Calculated properties

CaSe₂O₅ (Pbca, orthorhombic), (001) facet, top layer O, then O; DFT (r2SCAN); mean in-plane tensile surface stress -0.2 N/m